First-principles data

Crystal & System & Functional & Remark & Result \\
\hline
amorphous SiO₂ surface carrying 2.1 × 10¹⁴ OSi(CH3)3/cm² and 2.1 × 10¹⁴ OH/cm² & band of the O-H stretch of weakly hydrogen-bonded OH bonded to Si (2 modes per cell), lateral cell size 1.5 nm² & rev-vdW-DF2 & one small patch, and a learned potential made the glass & mean length of the stretching bonds 0.978 Å \\
H-terminated Si(110) (apart from the reaction site) & band of the Si-H stretch of SiH bonded to Ge and two Si (one mode per cell) at the reacting site after the step Cl* + H* → HCl(g) (at two bonded surface atoms (Si-Cl and Ge-H)), lateral cell size 1.3 nm² & DFT (PBEsol) & the product may have lower forms & mean length of the stretching bonds 1.512 Å \\
hydroxylated monoclinic HfO₂(1̄11) with terminal and bridging OH densities of 2.3 and 2.3 nm⁻² respectively & band of the O-H stretch of weakly hydrogen-bonded OH bonded to two Hf (one mode per cell) at the reacting site after the step O-H* + HfI4 → O-HfI3* + HI, lateral cell size 1.3 nm² & r2SCAN+rVV10 & the product may have lower forms & mean length of the stretching bonds 0.973 Å; Cartesian force constant between the bond's two atoms (along the bond) 44.0 eV/Å²; hydrogen-bond length from H to I 2.70 Å \\
β-Si₃N₄(0001) covered with NH₂ (6.0 nm⁻²) and NH (6.0 nm⁻²) & band of the antisymmetric C-H stretch of CH3 bonded to N (the lower in wavenumber of 2 such; 2 modes per cell) at the reacting site after the step N-H* + Hf(NEtMe)4 → N-Hf(NEtMe)3* + HNEtMe, lateral cell size 1.5 nm² & DFT (PBEsol) & the product may have lower forms & mean length of the stretching bonds 1.113 Å \\